DFT results

crystal, symmetry, system, functional, remark, result
HZO, "Pc, No. 7", "complex formed by lanthanum at the zirconium position and tungsten at the hafnium position, polar orthorhombic phase, Hf and Zr in alternate (001) planes, charge +1, atom: W with 7 O at 1.84 to 2.28 Å, part of the defect", HSE06 ΔSCF on r2SCAN geometries, "such values missed their lab check, which had only other elements", W 4f XPS chemical shift vs. W on the Hf site (q = +2) -0.24 eV
2H-tungsten diselenide, -, "complex formed by nitrogen at the selenium position and rhenium at the tungsten position, 2H polytype, at the measured lattice, charge 0, atom: W with 1 N at 2.02 Å and 5 Se at 2.54 to 2.55 Å, 2.0 Å from the defect", r2SCAN ΔSCF, "such values missed their lab check, which had only other elements", ΔBE(W 4f) vs. defect-free bulk 0.18 eV; initial-state W 4f binding-energy shift with respect to the pristine crystal 0.14 eV; final-state contribution to the W 4f core-level shift relative to the perfect crystal 0.04 eV
orthorhombic Hf₀.₅Zr₀.₅O₂ capacitor with W(001) electrodes and 6.0 excess oxygen atoms per nm², -, W atom (bonded to 2 O at 2.05 to 2.07 Å and 6 W at 2.69 to 3.23 Å; bonded to the added O; in the electrode's outer plane that the polarization points towards) at interstitial O (1.9 Å into the orthorhombic Hf0.5Zr0.5O2 from the electrode's outer plane that the polarization points towards) in a stack, LAK ΔSCF on r2SCAN geometries, "atoms' shifts narrowly missed their lab check; one small model of the interface; the stack has a lower, rebuilt form; includes a wider rearrangement of the stack", "ΔBE (W 4f, same atom, with defect minus without) 0.40 eV"
amorphous HfO2 on monolayer WSe2, -, W atom (bonded to 1 F at 2.22 Å and 5 Se at 2.49 to 2.53 Å; bonded to the added F; 3.1 Å into the monolayer WSe2 from the other interface) at a Se vacancy with added 2 F (charge 0; 1.3 Å into the monolayer WSe2 from the interface) in a stack, PBEsol ΔSCF on HSE06+D3(BJ) geometries, atoms' shifts narrowly missed their lab check; one small model of the interface, "ΔBE (W 4f, same atom, with defect minus without) 0.46 eV; ΔEB^initial(W 4f) vs. the same atom without the defect 0.50 eV; core-hole screening contribution to the W 4f shift with respect to the same atom in the absence of the defect -0.04 eV"
tungstenite (tungsten disulfide), "P6₃/mmc, No. 194", "complex formed by molybdenum at the tungsten position and a hydrogen interstitial, 2H polytype, at the measured lattice, charge +1, atom: W with 1 H at 1.85 Å and 6 S at 2.39 to 2.44 Å, 1.9 Å from the defect", HSE06 ΔSCF on r2SCAN geometries, "such values missed their lab check, which had only other elements", ΔBE(W 4f) vs. defect-free bulk 0.87 eV